Calculated properties

ordered In₀.₅Ga₀.₅S [P6₃mc], on the lattice of InGaSe2 | PET-OMAD-S+D3(BJ) (machine-learned potential) | lowest optical phonon at the zone centre (negative if imaginary) 15.25 cm⁻¹
MgCdNF [P3m1], at 3 GPa | DFT-PBEsol | lowest optical phonon at the zone centre (negative if imaginary) 64.16 cm⁻¹
MgZrRuAl [F4̄3m] | SevenNet-l3i5 (machine-learned potential) | lowest optical phonon at the zone centre (negative if imaginary) 80.16 cm⁻¹
rock-salt LuBi [Fm-3m], +0.8% uniaxial strain along [111] | DFT-PBEsol | lowest optical phonon at the zone centre (negative if imaginary) 119.0 cm⁻¹